Calculated properties

Compound; Space group; observed; Theory; Result
BaPtP2O7; C2/c; -; r2SCAN+rVV10; "crystal density 5.40 g/cc; energy relative to the most stable decomposition products 59 meV/atom; energy of cohesion 5.53 eV per atom"
cubic InTe; Fm-3m; InTe (I4/mcm): density = 6.29 g/cm³ (298 K); PBEsol; "crystal density 6.89 g/cc; energy relative to the most stable decomposition products -25 meV/atom; D(E_F) 0.44 per eV per atom"
monoclinic BaCu2O4; C2/m; -; r2SCAN+U; "crystal density 4.97 g/cc; energy relative to the most stable decomposition products 41 meV/atom"
tetragonal CoS2Zn; P-4m2; -; r2SCAN+rVV10; "crystal density 4.21 g/cc; energy relative to the most stable decomposition products 16 meV/atom; energy of cohesion 3.92 eV per atom"
Y3AsN4; I-43m; -; r2SCAN; "crystal density 5.72 g/cc; energy relative to the most stable decomposition products 93 meV/atom; energy of cohesion 5.68 eV per atom; D(E_F) 0.05 per eV per atom"
CaPbCu2SnTe4; P1; -; r2SCAN+rVV10; "crystal density 6.32 g/cc; energy relative to the most stable decomposition products 53 meV/atom; energy of cohesion 3.56 eV per atom"
cubic Ir2O7Sr2; Fd-3m; -; r2SCAN; "crystal density 7.87 g/cc; energy relative to the most stable decomposition products 70 meV/atom; energy of cohesion 5.13 eV per atom; D(E_F) 0.55 per eV per atom"
cubic AsIrMg2; F-43m; -; r2SCAN+rVV10; "crystal density 8.27 g/cc; energy relative to the most stable decomposition products 428 meV/atom; energy of cohesion 3.74 eV per atom; D(E_F) 0.22 per eV per atom"
Pt2Au4Ga; P4/mmm; -; r2SCAN; "crystal density 18.09 g/cc; energy relative to the most stable decomposition products 27 meV/atom; energy of cohesion 4.18 eV per atom; D(E_F) 0.26 per eV per atom"
SnO2; Fd-3m; "SnO2 (P42/mnm): cohesive energy = 4.7714 eV per atom (atomisation enthalpy at 298 K); SnO2 (cassiterite, P42/mnm): density = 6.95 g/cm³ (single crystal)"; r2SCAN+rVV10; "crystal density 2.92 g/cc; energy relative to the most stable decomposition products 639 meV/atom; energy of cohesion 4.37 eV per atom"
tetragonal Cu4Zr5; I4/mmm; -; r2SCAN; "crystal density 7.27 g/cc; energy relative to the most stable decomposition products 39 meV/atom; energy of cohesion 5.01 eV per atom; D(E_F) 0.59 per eV per atom"
orthorhombic Br5Sn2Tl; Pna21; -; r2SCAN+rVV10; "crystal density 5.48 g/cc; energy relative to the most stable decomposition products 17 meV/atom; energy of cohesion 2.95 eV per atom"
trigonal Fe4Mn3Si3V2; P-3m1; -; r2SCAN; "crystal density 7.35 g/cc; energy relative to the most stable decomposition products 28 meV/atom; energy of cohesion 4.64 eV per atom; D(E_F) 0.22 per eV per atom"
orthorhombic ordered TlTe0.5Se0.25S0.25; Pmc21; -; r2SCAN+rVV10; "crystal density 8.11 g/cc; energy relative to the most stable decomposition products 36 meV/atom; energy of cohesion 2.80 eV per atom"
orthorhombic LaO6PtRh2; Cmmm; -; r2SCAN; "crystal density 8.60 g/cc; energy of cohesion 5.31 eV per atom; D(E_F) 0.424 per eV per atom"
orthorhombic Cu4GdMn; Cmmm; -; r2SCAN; "crystal density 8.39 g/cc; energy relative to the most stable decomposition products 9 meV/atom; energy of cohesion 3.96 eV per atom; D(E_F) 0.49 per eV per atom"
triclinic Na4O18P6Sn; P1; -; r2SCAN+rVV10; "crystal density 3.05 g/cc; energy of cohesion 5.11 eV per atom"
rhombohedral Al3BC7Zr6; R3m; -; r2SCAN; "crystal density 5.54 g/cc; energy relative to the most stable decomposition products 84 meV/atom; energy of cohesion 6.88 eV per atom"
trigonal AsSn2Te2Tl; P-3m1; -; r2SCAN+rVV10; "crystal density 7.27 g/cc; energy relative to the most stable decomposition products 41 meV/atom; energy of cohesion 3.07 eV per atom; D(E_F) 0.41 per eV per atom"
monoclinic Ag2PS3; P21/c; -; r2SCAN; "crystal density 4.42 g/cc; energy relative to the most stable decomposition products -9 meV/atom; energy of cohesion 3.27 eV per atom"
LiWO2; C2/c; -; r2SCAN+U; "crystal density 9.39 g/cc; energy relative to the most stable decomposition products 247 meV/atom"
hexagonal CdDyGa; P-62m; -; r2SCAN; "crystal density 8.76 g/cc; energy relative to the most stable decomposition products -36 meV/atom; D(E_F) 0.12 per eV per atom"
monoclinic Cu2HgSSe3Si; Cm; -; r2SCAN; "crystal density 5.99 g/cc; energy relative to the most stable decomposition products 11 meV/atom; energy of cohesion 3.32 eV per atom"
hexagonal BaHg5; P6/mmm; -; r2SCAN; "crystal density 11.13 g/cc; energy relative to the most stable decomposition products 3 meV/atom; energy of cohesion 1.09 eV per atom; D(E_F) 0.42 per eV per atom"